- Ga2NP [R3m]: PBE mean atomic volume 16.2 Å³/atom
- MgZnO2 [R-3m], -1% uniaxial strain parallel to [0001]: PBEsol mean atomic volume 9.5 Å³/atom
- In2CTe [R-3m], at a pressure of 1 GPa: PET-OMAD-S (machine-learned potential) mean atomic volume 19.7 Å³/atom
- GeSi2O6 [C2]: rigid-ion Morse (force field) mean atomic volume 13.7 Å³/atom